Simulation summary

MnPSe₄ (C2/m), Se-site As (next to 1 Mn and 2 P), 1 out of 24 by r2SCAN+rVV10 -> mean density of states in a window of roughly ±0.4 eV centred on E_F 0.300 states/eV per atom, spin polarisation of the electronic states near the Fermi level 4.83 %, total magnetic moment per cell 14.64 μB, maximum spin magnetic moment on a single atom 3.215 μB
Ti₇C₃N₄ (R-3m) by DFT-PBEsol -> mean density of states in a window of roughly ±0.4 eV centred on E_F 0.321 states/eV per atom
CaMgTi2O6 (R3), Ag substituting for Mg, 1 in 4 by r2SCAN+D3(BJ)-ATM -> total magnetic moment per cell 1 μB, maximum spin magnetic moment on a single atom 0.432 μB
SnC2O4 (C2/c), As substituting for Sn, 1 in 6 by DFT (LDA) -> total magnetic moment per cell 1 μB, maximum spin magnetic moment on a single atom 0.143 μB